r2SCAN-D4/SMD//B3LYP-D4 gives the aqueous cleavage of the Si-O bond of Si(C3H7)(OH)2-OSiH3 (a cluster model of a low-k film or a silane's monolayer) by F⁻ (extra explicit waters: 3, etchant: 1 M, mechanism: associative) (remark: this method missed its lab check) a reactant-complex free energy at 25 °C, referenced to the free reactants of 14.8 kJ mol⁻¹, a ΔG_TS1 relative to the sum of the isolated reactants (Si–F bond making, T = 25 °C) of 57.2 kJ mol⁻¹, a G(adduct intermediate) − G(separated reactants) at 25 °C of 41.1 kJ mol⁻¹, a Gibbs energy of the Si–O cleavage transition state (TS2) at 25 °C measured from the reactants at infinite separation of 59.9 kJ mol⁻¹ and a relative free energy of the product complex (PC) at 25 °C, with the sum of the isolated reactants set to zero of 21.9 kJ mol⁻¹. ωB97M-V//ωB97X-D3(BJ) gives the gas-phase dissociation PH2(NEtMe)⁺ → PH(NEtMe)⁺ + H (remark: not checked against measurements) a fragmentation energy at 0 K of 1.91 eV. one-shot HSE06 on r2SCAN+rVV10 orbitals and geometries predicts that a free-standing (112) slab of tetragonal (P42/nmc) ZrO2 with 8 cation layers (indexed with a = 3.6 Å, b = 3.6 Å, c = 5.2 Å, coverage of 3 HF per 37 Å² on each surface) (remark: not checked against measurements; it may have no barrier to the lower form; sensitive to the arrangement of H; only metastable; the k-mesh can miss a band edge) has an ionization energy averaged over both surfaces of 8.64 eV, a χ (mean of both faces) of 2.67 eV and a computed electronic band gap (counting any surface states) of 5.98 eV. PBEsol (partly with r2SCAN force constants) + T-matrix and Boltzmann transport gives a nickel-on-gallium substitution (Ni_Ga) in monoclinic Ga2O3 (octahedral Ga site, charge -1, 2 unpaired electrons, no free-carrier scattering, 1e20 defects/cm³, averaged over directions) (remark: the same calculation in r2SCAN missed its lab check on dopants that give free carriers; the defect's scattering is probably a little low; leaves out scattering by the defect's spin or reorientation; probably a little high, from the phonon mesh) a relative decrease in lattice thermal conductivity κ_L at 300 K of 3.1 % and a defect contribution to the thermal resistivity at 300 K of 1.9 m K/kW.